Simulation summary

| formula | symmetry | system | method | remark | result | observed |
|---|---|---|---|---|---|---|
| Pb₂SnSe₂Te | P3̄m1 | - | r2SCAN | - | lattice constant a 4.415 Å; lattice constant c 10.81 Å; density 7.447 g/cm³; mean distance to the nearest neighbour 3.092 Å; shortest distance from Te to its first shell of neighbours 3.232 Å; longest distance from Te to its first shell of neighbours 3.232 Å | - |
| Mo₂C | P3̄m1 | - | HSE06 | - | calculated band gap 0.00 eV | Mo2C (phase not stated): band gap 0 eV (a metal, no gap) |
| Cu2CdSnS2Se2 | Fmm2 | - | SevenNet-0 (machine-learned potential) | without LO-TO splitting | highest zone-center phonon 272 cm⁻¹ | - |
| Cs₆AgAu₃I₂ | I4mm | - | MACE-MPA-0+D3(BJ) (machine-learned potential) | - | shear modulus (Hill average) 7.49 GPa; Young's modulus (Hill average) 18.90 GPa; highest zone-centre vibration of the computed cell 78.46 cm⁻¹; energy of mixing from Cs3Au2I and Cs3Ag2I in the P4/mmm structure 0.732 meV/atom; Poisson's ratio (Hill average) 0.261; longitudinal speed of sound in a polycrystal 1.985 km/s | - |
| YSc₂InN | P4/mmm | - | r2SCAN+D3(BJ)-ATM | - | formation energy -1.26 eV per atom | - |
| Al₃BNP₃ | Cm | pressure: 2 GPa | HSE06 | - | volume 15.3 Å³ per atom | - |
| WMoSn | I4/mmm | +1% biaxial (001) strain at constant perpendicular cell length | PBEsol | without LO-TO splitting | highest zone-center phonon 245 cm⁻¹ | - |
| Zr2Co2NiIr | C2/m | - | HSE06 | - | volume 14.2 Å³ per atom | - |
| Sc₂LaNi | P4mm | - | HSE06 | - | calculated band gap 0.00 eV | - |
| In₂SnGeSe₄ | P2/m | - | mBEEF | doubtful: it includes the strain energy of another functional's geometry | formation energy -0.25 eV per atom | - |
| ScZrNi4Ga2 | P-6m2 | - | PBEsol | - | bulk modulus 151 GPa | - |
| NaCaMgInBr₆ | R3 | - | PBEsol | - | elastic constant C13 18.94 GPa; elastic constant C33 29.40 GPa; elastic constant C44 11.32 GPa; Poisson's ratio (Hill average) 0.339; longitudinal speed of sound in a polycrystal 3.128 km/s; transverse speed of sound in a polycrystal 1.544 km/s | - |
| Sr₃CaGa₂ | P4/mmm | - | PBEsol | - | density of states within about 0.2 eV of the Fermi level 0.803 states/eV per atom; shear modulus (Hill average) 16.26 GPa; Young's modulus (Hill average) 39.53 GPa; elastic constant C11 45.86 GPa; elastic constant C12 13.99 GPa; elastic constant C13 15.84 GPa | - |
| Y2TeSeF2 | C2/m | +1% biaxial strain in the (010) plane, other dimensions held | PBEsol | - | lowest optical phonon at the zone centre (negative if imaginary) 35.05 cm⁻¹ | - |
| Y2Sc | Cmcm | on the lattice of La2Sc | HISS | doubtful: it relaxed to a cell whose proportions differ from the given one's by over 8% | density of states within about 0.4 eV of the Fermi level 1.230 states/eV per atom | - |
| AgHfNbO₅ | C2/c | - | PBEsol | - | formation energy -2.41 eV per atom | - |